Simulation summary

Crystal & Space group & Case & Theory & Theoretical minimum vertical band gap [eV] \\
\hline
ordered GeS$_{0.5}$Te$_{0.5}$ & #8 & - & HSE06@PBE & 0.797 \\
Zr2TiSSe5 & Cm & +2% uniaxial strain along [010], other dimensions held & r²SCAN+D3(BJ) & 0.500 \\
F2 H2 In1 Li1 & #160 & - & PBE+D3(BJ) & 2.822 \\
ilmenite-type zinc metasilicate & - & - & PBE & 3.793 \\